First-principles data

## Tl5CrBr8 (Cmmm)
HSE06 results
theoretical direct band gap: 2.15 eV
theoretical band gap with SOC: 2.11 eV

## C21H14N2O3 (P2_1)
r²SCAN+rVV10 results
theoretical direct band gap: 2.95 eV

## PtCrTiO6 (P42nm)
HSE06 results
theoretical direct band gap: 1.28 eV

## TlPmGeBr6 (P312)
HSE06 results
remark: 4f levels left out
theoretical direct band gap: 4.19 eV
theoretical band gap with SOC: 3.69 eV
theoretical minimum vertical band gap in the presence of SOC: 3.93 eV

## Sr2Cu2TeO6Br2 (P2_1/c)
HSE06 results
theoretical direct band gap: 3.91 eV
theoretical band gap with SOC: 3.80 eV

## Ag2CrO2(PO4) (C2/m)
HSE06 results
theoretical direct band gap: 1.92 eV

## K2CuP2O7 (Pnma)
HSE06 results
theoretical direct band gap: 4.34 eV

## Rb2Sr(TeO3)2 (R-3m)
HSE06 results
theoretical direct band gap: 4.87 eV
theoretical band gap with SOC: 4.82 eV
theoretical minimum vertical band gap in the presence of SOC: 4.87 eV

## BaSr3Te4 (Pm-3m)
HSE06 results
theoretical direct band gap: 2.39 eV
theoretical band gap with SOC: 2.09 eV
theoretical minimum vertical band gap in the presence of SOC: 2.09 eV

## Ca4Bi2Te (I-42d)
HSE06 results
theoretical direct band gap: 1.74 eV
theoretical band gap with SOC: 1.19 eV
theoretical minimum vertical band gap in the presence of SOC: 1.23 eV

## CsBaLaCl6 (P-31c)
HSE06 results
theoretical direct band gap: 6.77 eV
theoretical band gap with SOC: 6.69 eV

## Ce3Au3Bi4 (I-43d)
r²SCAN+rVV10 results
theoretical direct band gap: 0.51 eV

## C17H16O2S (P-1)
r²SCAN+rVV10 results
theoretical direct band gap: 3.18 eV

## Ca3CeTh2P6 (C2/m)
HSE06 results
theoretical direct band gap: 1.26 eV
theoretical band gap with SOC: 0.91 eV
theoretical minimum vertical band gap in the presence of SOC: 1.24 eV

## KNiCoCl6 (P312)
HSE06 results
theoretical direct band gap: 3.30 eV

## Na2Cd3Br8 (C2/m)
r²SCAN+rVV10 results
theoretical direct band gap: 3.48 eV